First-principles data

compound; space group; system; theory; theoretical electronic band gap [eV]
ZrSeS; -; nanosheet; HSE06@PBE; 1.7
trigonal ordered In0.75Al0.25P0.75As0.25; P3m1; +1.5% [0001] uniaxial strain; DFT-HSE06; 1.2
Ge5SiN8; Pm; -; DFT (LDA); 2.6
orthorhombic GaNbO4 (gallium niobate); Cmmm; (001)-plane biaxial strain: +1.5%, cell clamped out of plane; WC; 1.5